Relaxed structures from a DFT study of the reaction O-H* + Si(OEt)4 + H2O → O-Si(OEt)3* + EtOH + H2O (first ligand exchange) on α-cristobalite SiO2(101) with 4.9 single silanols per nm²

They can include metastable forms, forms that only their symmetry keeps from distorting, and reference structures, such as a clean host or a free molecule. Many lattices were held, and may come from another functional. Learned potentials proposed many of the starting structures, and made any amorphous part.

A slab (6 C, 30 H, 67 O and 33 Si atoms), relaxed in r2SCAN+rVV10 with the first 40 atoms held:
136
Lattice="12.8567 0 0 -2.0524 12.6918 0 0 0 27.5" pbc="T T F"
H 7.08 2.814 6
H 3.353 5.987 6
H -0.375 9.16 6
H 8.755 12.333 6
H 1.73 0.184 6.474
H 10.859 3.357 6.474
H 7.132 6.53 6.474
H 3.405 9.703 6.474
O 5.86 1.102 7.332
O 2.133 4.275 7.332
O 11.262 7.448 7.332
O 7.535 10.621 7.332
Si 6.589 2.542 7.355
Si 2.862 5.715 7.355
Si -0.866 8.888 7.355
Si 8.264 12.061 7.355
Si 2.254 0.295 7.843
O 9.267 0.518 7.773
Si 11.383 3.467 7.843
O 5.539 3.691 7.773
Si 7.656 6.64 7.843
O 1.812 6.864 7.773
Si 3.929 9.813 7.843
O 10.941 10.037 7.773
O 0 2.816 7.898
O 9.129 5.989 7.898
O 5.402 9.162 7.898
O 1.675 12.335 7.898
Si 5.232 0.017 8.345
O 2.383 1.84 8.29
Si 1.505 3.19 8.345
O 11.512 5.013 8.29
Si 10.634 6.363 8.345
O 7.785 8.186 8.29
Si 6.907 9.536 8.345
O 4.058 11.358 8.29
O 7.806 2.577 8.414
O 4.078 5.75 8.414
O 0.351 8.923 8.414
O 9.481 12.096 8.414
Si 10.774 11.239 8.847
Si 9.11 1.722 8.85
O 10.409 2.681 8.863
Si 5.378 4.891 8.854
O 6.68 5.848 8.865
Si 1.651 8.065 8.853
O 2.953 9.022 8.867
O -0.772 12.185 8.869
O 5.243 0.62 9.849
O 1.529 3.848 9.812
O 10.678 7.012 9.82
O 6.917 10.165 9.831
O 5.189 4.299 10.347
O 10.506 10.666 10.332
O 8.959 1.153 10.353
O 1.462 7.49 10.353
O 0.15 2.125 11.23
O 9.188 5.349 11.195
Si 9.991 6.754 11.249
Si 4.613 0.389 11.319
Si 0.88 3.573 11.255
O 5.451 8.537 11.277
Si 6.261 9.942 11.287
O 1.737 11.68 11.309
O -0.179 4.746 11.598
O 8.976 7.959 11.583
O 5.281 11.171 11.635
O 3.614 1.614 11.665
Si 11.035 10.834 11.848
Si 9.443 1.392 11.881
Si 5.674 4.525 11.878
Si 1.925 7.678 11.894
O -0.36 10.159 11.958
O 7.149 3.914 12.124
O 3.398 7.074 12.145
O 10.912 0.779 12.154
O 9.562 2.964 12.243
O 5.792 6.097 12.219
Si 8.691 4.316 12.348
O 2.018 9.24 12.307
Si 1.142 10.594 12.347
O -1.649 12.386 12.264
O 5.769 0.368 12.449
Si 12.473 1.104 12.379
O 2.053 3.639 12.359
O 11.139 6.745 12.391
Si 4.946 7.463 12.387
O 7.434 9.929 12.401
Si -0.399 5.875 12.74
Si 8.747 9.061 12.749
O 8.374 0.65 12.825
Si 3.354 2.768 12.778
O 0.871 6.873 12.826
O 10.016 10.065 12.842
Si 5.1 12.282 12.811
O 4.637 3.755 12.854
O -0.109 1.787 13.836
O 8.909 5.033 13.802
O 1.152 11.235 13.828
O 5.133 8.072 13.88
H 0.825 1.821 14.108
H 9.814 4.986 14.146
O 2.924 2.138 14.206
O -0.738 5.157 14.165
H 8.673 7.377 14.22
H 6.036 8.281 14.157
O 8.444 8.315 14.166
H -0.389 4.266 14.299
O 5.095 11.649 14.287
H 3.48 1.441 14.628
H 4.409 11.04 14.614
H 2.793 7.796 14.784
H 6.411 1.774 14.891
H -0.93 9.299 14.919
Si 1.739 11.357 15.325
H -1.035 11.758 15.344
O 4.326 0.21 15.412
H 1.268 8.307 15.549
O 3.025 10.395 15.576
H 5.178 2.749 15.715
C 2.317 8.056 15.729
H 10.411 9.722 15.716
C 5.921 1.959 15.85
C -1.361 9.684 15.848
C -0.821 11.059 16.163
C 5.29 0.694 16.377
H 2.344 7.176 16.377
C 3.047 9.198 16.389
O 0.597 11.002 16.408
H 4.103 8.958 16.528
H 3.994 12.61 16.527
H 6.676 2.315 16.555
H -1.13 8.987 16.657
H -1.276 11.461 17.072
H 4.769 0.871 17.324
H 2.608 9.44 17.362

A slab (6 C, 30 H, 67 O and 33 Si atoms), relaxed in r2SCAN+rVV10 with the first 40 atoms held:
136
Lattice="12.8567 0 0 -2.0524 12.6918 0 0 0 27.5" pbc="T T F"
H 7.08 2.814 6
H 3.353 5.987 6
H -0.375 9.16 6
H 8.755 12.333 6
H 1.73 0.184 6.474
H 10.859 3.357 6.474
H 7.132 6.53 6.474
H 3.405 9.703 6.474
O 5.86 1.102 7.332
O 2.133 4.275 7.332
O 11.262 7.448 7.332
O 7.535 10.621 7.332
Si 6.589 2.542 7.355
Si 2.862 5.715 7.355
Si -0.866 8.888 7.355
Si 8.264 12.061 7.355
Si 2.254 0.295 7.843
O 9.267 0.518 7.773
Si 11.383 3.467 7.843
O 5.539 3.691 7.773
Si 7.656 6.64 7.843
O 1.812 6.864 7.773
Si 3.929 9.813 7.843
O 10.941 10.037 7.773
O 0 2.816 7.898
O 9.129 5.989 7.898
O 5.402 9.162 7.898
O 1.675 12.335 7.898
Si 5.232 0.017 8.345
O 2.383 1.84 8.29
Si 1.505 3.19 8.345
O 11.512 5.013 8.29
Si 10.634 6.363 8.345
O 7.785 8.186 8.29
Si 6.907 9.536 8.345
O 4.058 11.358 8.29
O 7.806 2.577 8.414
O 4.078 5.75 8.414
O 0.351 8.923 8.414
O 9.481 12.096 8.414
Si 10.774 11.238 8.847
Si 9.11 1.722 8.85
O 10.409 2.68 8.863
Si 5.378 4.891 8.854
O 6.68 5.848 8.865
Si 1.651 8.066 8.853
O 2.954 9.022 8.867
O -0.772 12.185 8.869
O 1.533 3.849 9.812
O 10.678 7.013 9.819
O 6.917 10.164 9.832
O 5.241 0.616 9.851
O 5.189 4.3 10.348
O 10.507 10.662 10.331
O 8.958 1.154 10.353
O 1.459 7.494 10.354
O 0.154 2.122 11.224
O 9.184 5.351 11.191
Si 9.989 6.755 11.248
Si 4.617 0.39 11.324
Si 0.88 3.571 11.253
O 5.449 8.542 11.285
Si 6.263 9.944 11.289
O 1.742 11.681 11.329
O -0.182 4.741 11.594
O 8.975 7.96 11.584
O 5.286 11.177 11.635
O 3.618 1.616 11.667
Si 11.036 10.83 11.847
Si 9.444 1.396 11.88
Si 5.674 4.529 11.878
Si 1.921 7.679 11.895
O -0.357 10.163 11.961
O 7.148 3.916 12.126
O 3.395 7.073 12.143
O 10.913 0.782 12.151
O 9.564 2.968 12.239
O 5.792 6.101 12.219
Si 8.69 4.319 12.346
O 2.015 9.238 12.317
O -1.651 12.385 12.257
O 5.778 0.375 12.45
Si 12.475 1.103 12.374
O 2.051 3.637 12.361
O 11.137 6.74 12.39
Si 4.941 7.465 12.389
O 7.437 9.931 12.402
Si 1.142 10.594 12.364
Si -0.401 5.869 12.737
O 8.378 0.657 12.828
Si 3.355 2.771 12.777
O 0.87 6.865 12.822
Si 8.748 9.06 12.753
O 10.019 10.059 12.843
Si 5.107 12.287 12.812
O 4.636 3.762 12.855
O -0.105 1.788 13.83
O 8.91 5.034 13.801
O 1.146 11.231 13.848
O 5.123 8.069 13.886
H 0.829 1.816 14.101
H 9.816 4.99 14.141
O 2.933 2.138 14.208
O -0.739 5.146 14.16
H 8.668 7.373 14.219
H 6.026 8.276 14.163
O 8.438 8.31 14.165
H -0.397 4.252 14.285
O 5.106 11.652 14.286
H 3.504 1.442 14.612
H 4.428 11.027 14.603
H 2.647 7.779 14.774
H -1.382 11.52 14.787
H 6.511 1.76 14.926
Si 1.782 11.369 15.325
O 4.379 0.221 15.37
O 3.043 10.367 15.526
H 1.197 8.373 15.622
H 5.231 2.751 15.653
C 2.241 8.07 15.743
C 5.966 1.966 15.85
C -1.62 11.37 15.841
H 11.027 10.31 16.001
H 10.332 11.942 16.063
C 3.066 9.177 16.347
C 5.305 0.713 16.368
H 2.262 7.193 16.396
H 4.117 8.887 16.415
O 0.711 11.062 16.493
H 1.786 0.206 16.552
H 6.677 2.341 16.59
H 3.997 12.627 16.562
C -0.482 11.834 16.72
H 4.746 0.907 17.291
H 2.705 9.445 17.345
H -0.725 11.709 17.779

A slab (6 C, 30 H, 67 O and 33 Si atoms), relaxed in r2SCAN+rVV10 with the first 40 atoms held:
136
Lattice="12.8567 0 0 -2.0524 12.6918 0 0 0 27.5" pbc="T T F"
H 7.08 2.814 6
H 3.353 5.987 6
H -0.375 9.16 6
H 8.755 12.333 6
H 1.73 0.184 6.474
H 10.859 3.357 6.474
H 7.132 6.53 6.474
H 3.405 9.703 6.474
O 5.86 1.102 7.332
O 2.133 4.275 7.332
O 11.262 7.448 7.332
O 7.535 10.621 7.332
Si 6.589 2.542 7.355
Si 2.862 5.715 7.355
Si -0.866 8.888 7.355
Si 8.264 12.061 7.355
Si 2.254 0.295 7.843
O 9.267 0.518 7.773
Si 11.383 3.467 7.843
O 5.539 3.691 7.773
Si 7.656 6.64 7.843
O 1.812 6.864 7.773
Si 3.929 9.813 7.843
O 10.941 10.037 7.773
O 0 2.816 7.898
O 9.129 5.989 7.898
O 5.402 9.162 7.898
O 1.675 12.335 7.898
Si 5.232 0.017 8.345
O 2.383 1.84 8.29
Si 1.505 3.19 8.345
O 11.512 5.013 8.29
Si 10.634 6.363 8.345
O 7.785 8.186 8.29
Si 6.907 9.536 8.345
O 4.058 11.358 8.29
O 7.806 2.577 8.414
O 4.078 5.75 8.414
O 0.351 8.923 8.414
O 9.481 12.096 8.414
Si 10.774 11.238 8.848
Si 9.11 1.721 8.85
O 10.409 2.68 8.863
Si 5.378 4.891 8.854
O 6.68 5.848 8.865
Si 1.651 8.066 8.852
O 2.954 9.022 8.867
O -0.772 12.185 8.869
O 5.246 0.621 9.848
O 1.533 3.846 9.813
O 10.679 7.012 9.82
O 6.917 10.165 9.831
O 5.189 4.301 10.348
O 10.505 10.669 10.336
O 8.956 1.153 10.352
O 1.46 7.489 10.351
O 0.16 2.115 11.229
O 9.19 5.347 11.193
Si 4.62 0.388 11.32
Si 0.883 3.566 11.255
Si 9.995 6.751 11.25
O 5.462 8.535 11.287
Si 6.269 9.942 11.291
O 1.749 11.676 11.31
O -0.18 4.734 11.597
O 8.981 7.957 11.588
O 5.286 11.168 11.642
O 3.618 1.61 11.667
Si 9.444 1.391 11.88
Si 5.677 4.525 11.877
Si 1.927 7.673 11.891
O -0.353 10.162 11.95
Si 11.039 10.829 11.851
O 10.914 0.776 12.146
O 7.152 3.911 12.119
O 3.402 7.07 12.137
O 9.565 2.962 12.242
O 5.796 6.095 12.225
Si 8.693 4.314 12.345
O 2.02 9.234 12.307
Si 1.149 10.59 12.345
O -1.65 12.38 12.276
O 5.777 0.37 12.448
Si 12.474 1.098 12.378
O 2.055 3.634 12.361
O 11.143 6.736 12.391
Si 4.947 7.46 12.391
O 7.449 9.937 12.397
Si -0.395 5.865 12.738
O 8.379 0.65 12.828
Si 3.358 2.766 12.777
O 0.876 6.861 12.82
Si 8.753 9.058 12.755
Si 5.105 12.282 12.815
O 4.641 3.755 12.853
O 10.031 10.051 12.851
O -0.117 1.788 13.835
O 8.907 5.028 13.801
O 1.16 11.232 13.827
O 5.122 8.067 13.888
H 0.814 1.812 14.115
H 9.811 4.984 14.146
O 2.94 2.135 14.208
O -0.729 5.145 14.163
H 8.666 7.374 14.223
H 6.025 8.271 14.17
O 8.431 8.31 14.165
H -0.395 4.246 14.284
O 5.1 11.653 14.292
H 3.51 1.438 14.612
H 4.42 11.036 14.617
H 2.671 7.808 14.761
H 6.521 1.739 14.955
H -1.054 11.397 15.233
Si 1.76 11.368 15.317
O 4.373 0.214 15.373
H 1.185 8.372 15.565
O 3.025 10.386 15.579
H 5.237 2.743 15.658
C 2.226 8.076 15.719
C 5.962 1.954 15.869
H 1.696 0.881 16.311
C -0.753 11.449 16.286
C 5.285 0.707 16.383
H 2.232 7.187 16.356
C 3.019 9.178 16.375
O 0.621 11.043 16.415
H 4.067 8.893 16.481
H 6.665 2.326 16.619
H 3.968 12.617 16.594
H 0.035 0.436 16.723
C 1.083 0.147 16.841
H -1.342 10.711 16.837
H 4.711 0.91 17.294
H 2.616 9.424 17.362
H 1.34 0.185 17.902

A slab (6 C, 30 H, 67 O and 33 Si atoms), relaxed in r2SCAN+rVV10 with the first 40 atoms held:
136
Lattice="12.8567 0 0 -2.0524 12.6918 0 0 0 27.5" pbc="T T F"
H 7.08 2.814 6
H 3.353 5.987 6
H -0.375 9.16 6
H 8.755 12.333 6
H 1.73 0.184 6.474
H 10.859 3.357 6.474
H 7.132 6.53 6.474
H 3.405 9.703 6.474
O 5.86 1.102 7.332
O 2.133 4.275 7.332
O 11.262 7.448 7.332
O 7.535 10.621 7.332
Si 6.589 2.542 7.355
Si 2.862 5.715 7.355
Si -0.866 8.888 7.355
Si 8.264 12.061 7.355
Si 2.254 0.294 7.843
O 9.266 0.518 7.774
Si 11.383 3.467 7.843
O 5.539 3.691 7.774
Si 7.656 6.64 7.843
O 1.812 6.864 7.774
Si 3.929 9.813 7.843
O 10.942 10.037 7.774
O 0 2.816 7.898
O 9.129 5.989 7.898
O 5.402 9.162 7.898
O 1.675 12.335 7.898
Si 5.232 0.017 8.345
O 2.383 1.84 8.29
Si 1.505 3.19 8.345
O 11.512 5.013 8.29
Si 10.634 6.363 8.345
O 7.785 8.186 8.29
Si 6.907 9.536 8.345
O 4.058 11.358 8.29
O 7.806 2.577 8.414
O 4.078 5.75 8.414
O 0.351 8.923 8.414
O 9.48 12.096 8.414
Si 10.774 11.239 8.847
Si 9.111 1.721 8.851
O 10.409 2.681 8.864
Si 5.378 4.891 8.854
O 6.68 5.848 8.866
Si 1.651 8.065 8.853
O 2.953 9.022 8.868
O -0.772 12.186 8.87
O 5.247 0.62 9.849
O 1.53 3.848 9.813
O 10.678 7.011 9.82
O 6.918 10.168 9.831
O 5.189 4.299 10.348
O 10.507 10.665 10.332
O 8.958 1.152 10.353
O 1.461 7.49 10.353
O 0.151 2.125 11.233
O 9.194 5.346 11.199
Si 4.616 0.388 11.319
Si 0.883 3.572 11.258
Si 9.994 6.752 11.251
O 5.46 8.532 11.274
Si 6.264 9.941 11.287
O 1.74 11.679 11.307
O -0.174 4.745 11.604
O 8.978 7.957 11.588
O 5.279 11.165 11.641
O 3.617 1.612 11.665
Si 11.039 10.833 11.846
Si 9.444 1.388 11.881
Si 5.677 4.522 11.879
Si 1.929 7.678 11.892
O -0.357 10.157 11.956
O 7.152 3.91 12.121
O 3.402 7.073 12.142
O 10.914 0.774 12.151
O 9.564 2.959 12.244
O 5.795 6.093 12.223
Si 8.694 4.312 12.349
O 2.023 9.24 12.305
Si 1.145 10.592 12.344
O -1.645 12.385 12.262
Si 12.475 1.1 12.38
O 2.057 3.636 12.362
O 11.143 6.746 12.393
Si 4.95 7.461 12.384
O 7.438 9.929 12.4
O 5.771 0.366 12.45
Si -0.394 5.877 12.743
O 8.377 0.646 12.825
Si 3.358 2.765 12.779
O 0.876 6.874 12.827
Si 8.751 9.061 12.751
O 10.02 10.064 12.842
Si 5.101 12.28 12.814
O 4.642 3.751 12.856
O -0.11 1.777 13.839
O 8.909 5.023 13.807
O 1.156 11.232 13.824
O 5.136 8.073 13.877
H 0.824 1.81 14.111
O 2.929 2.132 14.206
H 9.813 4.976 14.152
O -0.735 5.167 14.171
H 8.68 7.384 14.229
H 6.038 8.285 14.153
O 8.448 8.32 14.169
H -0.367 4.287 14.321
O 5.094 11.652 14.292
H 3.481 1.433 14.629
H 4.408 11.042 14.619
H 2.806 7.794 14.762
H -0.91 9.238 14.905
H 6.45 1.735 15.002
Si 1.737 11.339 15.325
H -1.044 11.691 15.339
O 4.312 0.195 15.432
H 1.284 8.276 15.551
O 3.029 10.383 15.567
H 5.17 2.721 15.738
C 2.338 8.039 15.714
H 10.432 9.632 15.718
C -1.339 9.613 15.84
C 5.903 1.934 15.927
C -0.82 10.995 16.157
C 5.241 0.675 16.431
H 2.387 7.152 16.354
C 3.062 9.184 16.376
O 0.598 10.961 16.403
H 4.12 8.952 16.51
H -1.087 8.916 16.644
H 3.932 12.586 16.615
H 6.615 2.301 16.671
H -1.282 11.389 17.067
H 4.684 0.86 17.357
H 2.625 9.419 17.352

A slab (6 C, 30 H, 67 O and 33 Si atoms), relaxed in r2SCAN+rVV10 with the first 40 atoms held:
136
Lattice="12.8567 0 0 -2.0524 12.6918 0 0 0 27.5" pbc="T T F"
H 7.08 2.814 6
H 3.353 5.987 6
H -0.375 9.16 6
H 8.755 12.333 6
H 1.73 0.184 6.474
H 10.859 3.357 6.474
H 7.132 6.53 6.474
H 3.405 9.703 6.474
O 5.86 1.102 7.332
O 2.133 4.275 7.332
O 11.262 7.448 7.332
O 7.535 10.621 7.332
Si 6.589 2.542 7.355
Si 2.862 5.715 7.355
Si -0.866 8.888 7.355
Si 8.264 12.061 7.355
Si 2.254 0.294 7.843
O 9.266 0.518 7.774
Si 11.383 3.467 7.843
O 5.539 3.691 7.774
Si 7.656 6.64 7.843
O 1.812 6.864 7.774
Si 3.929 9.813 7.843
O 10.942 10.037 7.774
O 0 2.816 7.898
O 9.129 5.989 7.898
O 5.402 9.162 7.898
O 1.675 12.335 7.898
Si 5.232 0.017 8.345
O 2.383 1.84 8.29
Si 1.505 3.19 8.345
O 11.512 5.013 8.29
Si 10.634 6.363 8.345
O 7.785 8.186 8.29
Si 6.907 9.536 8.345
O 4.058 11.358 8.29
O 7.806 2.577 8.414
O 4.078 5.75 8.414
O 0.351 8.923 8.414
O 9.48 12.096 8.414
Si 9.109 1.721 8.848
Si 5.379 4.892 8.85
Si 10.773 11.237 8.849
O 10.409 2.679 8.865
O 6.68 5.85 8.866
Si 1.651 8.067 8.859
O 2.956 9.019 8.866
O -0.774 12.186 8.869
O 5.252 0.644 9.832
O 1.548 3.825 9.828
O 10.683 7.005 9.821
O 6.901 10.167 9.835
O 8.942 1.146 10.348
O 5.201 4.29 10.339
O 10.499 10.657 10.329
O 1.463 7.512 10.368
O 0.14 2.112 11.23
O 9.207 5.333 11.204
Si 4.611 0.378 11.289
Si 0.898 3.543 11.272
Si 10.008 6.741 11.254
O 5.495 8.516 11.313
Si 6.29 9.927 11.309
O 1.807 11.638 11.267
O 3.588 1.577 11.645
O -0.141 4.733 11.614
O 8.988 7.94 11.592
O 5.292 11.132 11.708
Si 11.072 10.813 11.834
Si 9.456 1.373 11.867
Si 5.69 4.502 11.867
Si 1.937 7.688 11.91
O -0.315 10.162 11.886
O 10.916 0.74 12.116
O 7.166 3.891 12.121
O 3.411 7.069 12.132
O 9.58 2.94 12.238
O 5.8 6.068 12.23
O -1.634 12.368 12.247
Si 8.709 4.294 12.348
O 5.796 0.429 12.392
Si 12.474 1.07 12.365
O 2.05 3.565 12.407
O 11.159 6.727 12.391
Si 4.957 7.436 12.401
O 2.037 9.237 12.363
O 7.486 9.942 12.397
Si 1.168 10.608 12.355
Si -0.374 5.865 12.749
O 8.396 0.633 12.832
Si 3.377 2.716 12.782
O 4.656 3.714 12.828
O 0.893 6.865 12.841
Si 8.785 9.052 12.754
O 10.075 10.025 12.841
Si 5.087 12.313 12.789
O -0.145 1.745 13.831
O 8.921 4.983 13.816
O 1.101 11.339 13.784
O 5.138 8.016 13.907
H 9.833 4.956 14.146
H 0.749 1.648 14.191
O 3.068 2.071 14.234
O -0.728 5.147 14.171
H 8.722 7.386 14.244
H 6.044 8.203 14.192
O 8.45 8.309 14.163
H 6.31 2.252 14.275
H -0.356 4.268 14.317
O 4.897 11.713 14.279
H 1.696 11.141 14.538
H 3.73 1.485 14.645
H 1.452 8.823 15.047
C 6.252 2.016 15.342
O 5.386 0.856 15.497
H 3.862 9.263 15.476
Si 4.053 12.082 15.61
H 7.263 1.761 15.687
H 4.697 3.441 15.776
O 2.813 11.035 15.821
H 6.347 4.05 15.977
C 5.699 3.181 16.122
C 1.837 8.838 16.069
C 3.103 9.649 16.162
H 2.044 7.804 16.359
H 1.063 9.239 16.728
O 5.105 11.999 16.839
H 5.654 2.953 17.19
H 3.509 9.634 17.18
C 4.696 12.282 18.185
H 6.783 0.675 18.341
H 3.656 11.959 18.337
H 5.586 10.492 18.981
H 6.65 11.906 18.997
C 5.621 11.572 19.143
H 5.328 11.779 20.175
